Computed values

Crystal  Space group  System  Method  Remark  Result
reaction of [TiO(OH)₄]²⁻ with C₆H₆O₂ in water to give [TiO(C₆H₄O₂)(OH)₂]²⁻ plus 2 H₂O  -  ligand, in any protonation state: catecholate  ωB97M-V/SMD//B3LYP-D4 with 12 explicit outer waters  not checked against measurements, and ωB97M-V/SMD's mean absolute error on binding constants is 1.8 log units  log K at 25 °C 7.2; Δ_rG° at 25 °C -41.4 kJ mol⁻¹
the gas-phase reaction BiMe2(NHtBu) → BiMe2 + NHtBu  -  -  PBE0-D3(BJ)  not checked against measurements  BDE at 298 K 202.1 kJ mol⁻¹; ΔrS(298 K, 1 bar) 184 J/(mol K)
amorphous In-Zn-O with In:Zn = 2:1  -  In atom (neighbours O at 2.01, 2.10, 2.11 and 2.15 Å; nearest metal In at 3.33 Å; 2.13 Å from the defect) at an O vacancy (charge +2; the missing O was bonded to 3 In; nearest metals In at 2.1 Å, In at 2.6 Å, In at 3.4 Å, In at 3.5 Å and In at 3.5 Å)  HSE06 ΔSCF on r2SCAN geometries  not checked against measurements; a learned potential made the glass; without the cell's charged background, about 0.2 eV higher per unit of positive charge  In 3d XPS binding energy shift vs. the mean over In atoms in the defect-free film 0.53 eV
entrance-channel complex of the gas-phase MoO₂Br₂ + NH₃ → MoO(NH₂)(OH)Br₂ addition  -  in the singlet electronic state  r2SCAN-D4//ωB97X-D3(BJ)  not checked against measurements  enthalpy minus the summed enthalpies of the isolated reactants, all at 298 K -63.8 kJ mol⁻¹
diamond cubic silicon  Fd-3m  C(Si)-Zn(Si) pair, charge 0, spin 1, about C3v symmetry, nucleus: Zn with 1 C at 2.08 Å and 3 Si at 2.55 to 2.56 Å, part of the defect, 2.55 Å from the atom with the most spin  r2SCAN on HSE06 geometries  -  quadrupole coupling constant of ⁶⁷Zn -31.2 MHz; spin density integrated over the atom's Voronoi cell 0.199 electrons
hydroxylated monoclinic ZrO2(-111), with 4.5 bridging OH per nm², carrying the product of MoCl5 → MoCl4* + Cl*  -  reaction MoCl4* + H2 → MoHCl3* + HCl, 1.33 nm² supercell  optB88-vdW//r2SCAN+rVV10  not checked against measurements; the precursor's own reaction is doubtful; the reference surface relaxed to a lower form  reaction energy before product desorption, relative to the separated reactants 1.27 eV; reaction energy between isolated reactants and isolated products 1.61 eV; energy of desorption of the volatile product 0.33 eV
fluorinated β-Ga₂O₃ (010) surface with an F coverage of 11.6 nm⁻²  -  reaction Ga* + 3 F* + Zn(C2H5)2(g) → Ga vacancy + GaF2(C2H5)(g) + ZnF(C2H5)(g) at a top Ga atom (originally bonded to 3 F and 2 O), 1.37 nm² surface cell  rev-vdW-DF2//r2SCAN+rVV10  r2SCAN+rVV10 missed its lab check on which materials etch; the surface is metastable, as it has a lower form  overall reaction energy per removed atom 3.21 eV
atomic F adsorbed on Si/Ti-terminated C54-TiSi2(131) (axes a < b < c)  -  -  r2SCAN+rVV10//rev-vdW-DF2  the same calculation in rev-vdW-DF2 missed its lab check on binding energies  harmonic ΔG_ads at 200 °C, 10 Pa -4.74 eV; harmonic ΔG_ads at 300 °C, 10 Pa -4.54 eV; harmonic ΔG_ads at 400 °C, 10 Pa -4.34 eV
an adlayer of CHC on Si-terminated tetragonal WSi2(112)  -  1.24 nm² cell  optB88-vdW//rev-vdW-DF2  not checked against measurements; the surface itself rearranges  ΔE_f per adsorbate at 0.8 nm^-2 vs. CH₄(g) and H₂(g), mean 2.38 eV; ΔE_f per adsorbate at 1.6 nm^-2 vs. CH₄(g) and H₂(g), mean 2.43 eV; ΔE_f per adsorbate at 4.8 nm^-2 vs. CH₄(g) and H₂(g), mean 2.86 eV; ΔE_f per adsorbate at 6.4 nm^-2 vs. CH₄(g) and H₂(g), mean 2.92 eV; ΔE_f per adsorbate at 8.0 nm^-2 vs. CH₄(g) and H₂(g), mean 3.03 eV; ΔE_f per adsorbate at 8.8 nm^-2 vs. CH₄(g) and H₂(g), mean 3.13 eV
CuAl2  I4/mcm  Re on Al's site  r2SCAN meta-GGA  not checked against measurements  defect formation energy relative to the lowest-energy Re site at the Cu-rich limit where a native defect becomes spontaneous 0.00 eV; defect formation energy relative to the lowest-energy Re site at the Al-rich limit where a native defect becomes spontaneous 1.22 eV; formation energy relative to the most stable Re site, at the midpoint of the chemical potential range 0.55 eV
gaseous BMe(OSiMe3)  -  name: methyl(trimethylsiloxo)boron  ωB97M-V//ωB97X-D3(BJ)  not checked against measurements  adiabatic ionization potential 4.92 eV
gaseous SiOF  -  name: fluorooxosilicon  ωB97X-D3(BJ)  -  harmonic normal-mode frequency no. 1 of 3 counted from the lowest 306 cm-1; harmonic normal-mode frequency no. 2 of 3 counted from the lowest 851 cm-1; harmonic normal-mode frequency no. 3 of 3 counted from the lowest 1222 cm-1